compound & symmetry & functional & E$_{form}$ [eV per atom] \\
\hline
PdRhO$_{4}$ (palladium rhodium oxide) & No. 65 & PBEsol & -0.64 \\